r2SCAN+rVV10 predicts that C14H32N6 (space group P-1) has an enthalpy of formation of -0.1 eV per atom.
r2SCAN meta-GGA gives Ba2Cu2PaS5 (space group C2/m) a Pa-projected spin moment magnitude from a calculation with spin-orbit coupling of 0.64 μ_B.
r2SCAN meta-GGA gives TiHg2Cd (space group P4/mmm) a worst-axis resistivity scaling figure of merit ρ0 × λ of 13.5 ×10⁻¹⁶ Ω m² and a spin polarization of the current of -68 %.
r2SCAN meta-GGA gives Ba8PdAs2 (space group C2/m) a plasma energy ħω_p of 1.32 eV, a Fermi velocity vF (rms) of 2.15 ×10⁵ m/s, an interconnect figure of merit ρλ of 65.1 ×10⁻¹⁶ Ω m², a lowest free-carrier plasma energy of 0.94 eV, a maximum plasma frequency of 1.57 eV and a resistivity–mean free path product along the best axis of 49.1 ×10⁻¹⁶ Ω m².
r2SCAN meta-GGA predicts that Li2NbO2N (space group C2/c) has an electron mass 2° off the [101] direction of 0.20 m_0, an electron effective mass along b of 0.65 m_0 and a me* along [10−1] of 2.6 m_0.
r2SCAN meta-GGA gives Ba2Ga4MgZn3 (space group P-4m2) an orbital-resolved DOS at EF for Ba 5d (eV⁻¹ per Ba atom) of 0.58, an orbital-resolved DOS at EF for Zn 3d (eV⁻¹ per Zn atom) of 0.014, an orbital-resolved DOS at EF for Ga 4s (eV⁻¹ per Ga atom) of 0.042 and an orbital-resolved DOS at EF for Ga 4p (eV⁻¹ per Ga atom) of 0.62.
r2SCAN meta-GGA gives La2CuSbS6 (space group P21/c) a nearest-neighbour bond length d(Cu–S) of 2.38 Å, a nearest-neighbour bond length d(Sb–S) of 2.52 Å and a nearest-neighbour bond length d(La–S) of 2.90 Å.
r2SCAN+rVV10 gives GaNaRb2Sb2 (space group Ibam) a formation energy relative to the convex hull of 0.0 meV/atom, an energy of cohesion of 2.47 eV per atom, a density of 4.12 g/cm³ and a heat of formation with spin-orbit effects included of -0.570 eV per atom.
r2SCAN meta-GGA gives Cu3Mn (space group I4/mmm) a position of the reflectivity dip of 510 nm and a reflectance at the dip of 46 %.
HSE06 hybrid DFT gives Br6MnTlV (space group C2) a calculated direct gap Eg^dir of 1.86 eV and a calculated Eg (with SOC) of 1.71 eV.
r2SCAN meta-GGA predicts that Ni5Pt2 (space group C2/c) has a density of 13.4 g/cm³.
r2SCAN+U gives CrO6TiY2 (space group P21/c) an elastic stiffness constant C11 of 299 GPa, an elastic stiffness constant C12 of 159 GPa, an elastic stiffness constant C13 of 121 GPa, an elastic stiffness constant C22 of 337 GPa, an elastic stiffness constant C23 of 149 GPa and an elastic stiffness constant C33 of 313 GPa.